| Crystal | Symmetry | Case | expt. | Method | Result |
|---|---|---|---|---|---|
| LaO2 | C2/m | - | - | DFT (r2SCAN) | volume per atom 15.7 Å3/atom |
| bronze-phase titanium dioxide | - | - | - | r2SCAN+rVV10 | net magnetization 0.00 μB/atom |
| Sr4Fe4O11 | Pmmm | - | - | DFT (r2SCAN) | density 5.47 g/cm³; energy of cohesion 5.31 eV/atom; total density of states (TDOS) at EF 0.105 per eV per atom |
| Ga2 O8 Pb1 Zn3 | No. 12 | - | - | DFT (r2SCAN) | calculated minimum direct energy gap 1.13 eV |
| Co1 Os3 Ta3 V1 | No. 166 | - | - | DFT (r2SCAN) | shear modulus 108 GPa; elastic modulus (E) 287 GPa |
| CoS | F-43m | - | CoS (P63/mmc): cohesive energy = 4.1 eV per atom; CoS (phase not stated): density = 5.45 g/cm³ (described as amorphous powder) | DFT (r2SCAN) | density 4.26 g/cm³; energy of cohesion 4.35 eV/atom |
| Cl1 Cs5 S2 | No. 14 | - | - | r2SCAN+rVV10 | net magnetization 0.00 μB/atom |
| YNi2Si2 | I4/mmm | - | - | DFT (r2SCAN) | density 5.89 g/cm³; energy relative to competing phases -60 meV/atom; energy of cohesion 5.43 eV/atom; total density of states (TDOS) at EF 0.58 per eV per atom |
| Ba1 I6 La1 Tl1 | No. 149 | - | - | DFT (r2SCAN) | formation energy per atom -1.60 eV/atom |
| Al3 In1 Mn4 | No. 47 | - | - | DFT (r2SCAN) | formation energy per atom -0.22 eV/atom |
| Bi1 Lu1 Na2 S4 | No. 166 | - | - | hybrid DFT (HSE06) | calculated band gap 2.39 eV |
| Ba1 Cs2 Eu1 I6 | No. 146 | - | - | DFT (PBE) | formation energy per atom -1.65 eV/atom |
| bromine trichloride | No. 71 | spin-restricted | - | DFT (PBE) | volume per atom 40.9 Å3/atom |
| cesium hydroxide | No. 99 | - | - | r2SCAN+rVV10 | net magnetization 0.00 μB/atom |
| Rb2Co2O5 | Cmc21 | - | - | r2SCAN+U | largest atom-resolved magnetic moment 2.78 μB; saturation magnetization 0.00 T; energy advantage of parallel spin alignment over the best alternative arrangement -419 meV per magnetic atom |
| Li1 Mg3 Sc3 Si2 | No. 189 | - | - | DFT (PBE) | volume per atom 19.4 Å3/atom |